Calculated properties

Task: estimate the PBE result for Ti2PbSnO6 in Pmm2.
Answer: formation enthalpy -1.70 eV atom⁻¹

As measured, SnBi2Te4 (trigonal, R-3m) has a density of 7.49 g/cm³ (calculated from lattice parameters).
Q: What does PBE give for SnBi2Te4 in I-4m2?
A: The D_calc is 6.878 g/cm3, the mean NN distance is 3.150 angstrom, the lattice parameter along the a axis is 6.335 angstrom, the c-axis lattice parameter is 12.60 angstrom and the Sn-site bond length averaged over the 6 nearest neighbours is 3.164 angstrom.